PBEsol ΔSCF on r2SCAN+rVV10 geometries run on bare (0001)-oriented ruthenium surface, C atom (in C2H5; bonded to 2 H and C, and to 3 Ru of the surface) of reacted GaEt3 (split into C2H5Ga (on Ru) and 2 × C2H5 (on Ru)), coverage 0.99 per nm² (remark: not checked against measurements; other products may be lower) finished: core-level C 1s binding-energy shift (relative to C bonded to 2 H, C and Ga in gaseous GaEt3, after adding the adsorbate-free surface's work function) = 0.17 eV
transition-state theory on r2SCAN+rVV10 run on methylated amorphous SiO2 (a model of SiOCH), with 2.8 Si-CH3 and 1.4 OH per nm², reaction O-H* + Ru(EtCp)(NC4H4) → O-Ru(EtCp)* + pyrrole (Ru(EtCp)(NC4H4) = (ethylcyclopentadienyl)(pyrrolyl)ruthenium), 1.45 nm² cell, gas at 10 Pa (remark: not checked against measurements; one patch of a glass that a learned potential made; the slab may have a lower form) finished: Arrhenius activation energy for product desorption into the gas phase at 250 °C = 1.20 eV, log10 of the pre-exponential factor for product desorption in s⁻¹ at 250 °C = 17.4, log10[k_des(product) (s⁻¹)] at 250 °C = 5.8
DFT (LDA) run on uncharged 180° domain wall in a CuInP2S6-type monolayer of CuInP2S6, at +4% biaxial strain, started between two rows of mobile ions, two walls per 2 cells (remark: not checked against measurements; the wall may be at a saddle, and functionals differ widely) finished: domain-wall energy per unit length (negative when stripes are favoured) = -12.02 meV/Å, max. polar off-centering between DWs divided by the monodomain value = 1.03
HISS run on an O vacancy with added N near the interface of amorphous HfO2 on amorphous InGa3Zn2O8, 0.2 Å into the amorphous HfO2 from interface 1 (remark: one site in one model; the glass itself may hold the carrier; includes a wider rearrangement of the stack; the same calculation in HSE06 missed its lab check) finished: Et − Ev (+3/+2), a-InGa3Zn2O8 = 3.48 eV, Et − Ev (+2/-1), a-InGa3Zn2O8 = 3.41 eV
r2SCAN+rVV10 run on pristine GaN (10-10) facet, O atom (in ClMoO2; bonded to Mo) of the adsorbed product of the step MoO2Cl2 → MoO2Cl* + Cl*, coverage 1.01 per nm² (remark: the product may have lower forms) finished: O–Mo bond length = 1.66 Å, vertical offset Δz from the highest non-H atom of the pre-adsorption surface = 2.8 Å
ωB97M-V with measured sublimation enthalpies run on reaction 1/2 [Al(CH3)2Cl]2(g) + 1/3 [CuCl]3(g) → Cu(s) + Al(CH3)Cl2(g) + CH3(g) (remark: this method missed its lab check) finished: heat of reaction at 298 K (ΔH) = 1.33 eV
ωB97M-V//PBE0-D3(BJ) run on gas-phase reaction Rh(MeCp)(C2H4)2 + H2 → RhH(C2H4)2 + MeCpH (remark: not checked against measurements) finished: ΔH(298 K) of reaction = 168.5 kJ/mol, reaction Gibbs free energy at 298 K and 1 bar = 145 kJ/mol, reaction Gibbs free energy at 500 K and 1 bar = 129 kJ/mol, reaction Gibbs free energy at 700 K and 1 bar = 115 kJ/mol
ωB97M-V/SMD//B3LYP-D4 run on aqueous cleavage of the Al-O bond of Al(OH)2(H2O)-OSi(OH)3 (a cluster model of a silicate of Al) by HF2⁻ with NH4⁺, 3 further explicit waters, etchant at 1 mol/L, its parts already together, a path on which the metal first binds the new group (remark: this method missed its lab check; in ωB97M-V/SMD it lies below a neighboring minimum, so is no barrier from that side; includes the metal's uptake of water; the metal may hold too few waters; forms with a further bridge, which can be much lower, were left out) finished: Gibbs free energy change at 25 °C on going from the separated reactants to transition state 4 (breaking of the Al-O bond) = -46.8 kJ/mol
LC-ωPBE-D3(BJ)/SMD//B3LYP-D4 run on the aqueous cleavage of the Si-N bond of Si(NHSiH3)F2-NHSiH3 (a cluster model of silicon nitride) by acid hydrolysis with H3O⁺, 3 further explicit waters, etchant at 1 mol/L, associative path (remark: this method missed its lab check) finished: Gibbs energy change ΔG for forming the prereaction complex from the separated reactants at 25 °C = 39.1 kJ/mol, free energy of the Si–O bond-forming transition state TS1 relative to the isolated reactants at 25 °C = 62.2 kJ/mol, Gibbs free energy at 25 °C of adduct intermediate Int1 referenced to the infinitely separated reactants = 23.3 kJ/mol, relative Gibbs energy of the adduct INT2 (25 °C, separated reactants as zero) = 26.4 kJ/mol, Gibbs free energy of TS3 (Si-N bond cleavage) relative to the separated reactants at 25 °C = 37.5 kJ/mol, ΔG of the product complex vs. separated reactants (25 °C) = -41.1 kJ/mol
r2SCAN+rVV10 run on (111)-oriented CoSi2 with a bare surface ending in the atomic planes Si, Co, Si, C atom (bonded to 3 F and C; 2.9 Å above the adsorbate-free surface's top heavy atom) of intact adsorbed hexafluoroacetylacetone (enol), coverage 0.91 per nm² finished: smallest bonded C–F distance = 1.34 Å, maximum C–F bond length = 1.35 Å, length of the C–C bond = 1.52 Å
one-shot HSE06 on r2SCAN+rVV10 orbitals and geometries run on t-Hf0.5Zr0.5O2 (101) slab in vacuum (P42/nmc, 8 cation layers), indexed on a 3.6 × 3.6 × 5.2 Å cell, Hf and Zr in alternate planes, bare (remark: not checked against measurements) finished: surface energy (mean of both faces) = 1.18 J m-2, E − E(bulk monoclinic P21/c) = 333.0 meV per cation, E_rel of the parent crystal (reference: bulk monoclinic P21/c) = 125.9 meV per cation
r2SCAN+rVV10 run on AlMe2(OiPr) adsorbed on Si0.5Ge0.5(100)-(2×1), with one Cl on each dimer atom, coverage 0.82 per nm², intact (remark: one random arrangement of the alloy; at best metastable, as a reacted form is lower in r2SCAN+rVV10) finished: net charge of the adsorbed species by Bader partitioning = 0.02 e, change in vacuum level on adsorption = 0.21 eV